Calculated properties

Task: estimate the HSE06 hybrid DFT result for In3Al3SiS8 (C2).
Answer: theoretical band gap 1.0 eV

Q: What does G0W0 with spin-orbit coupling give for AlZnSe2 (P-3m1, #164)?
A: The theoretical band gap is 2.2 eV.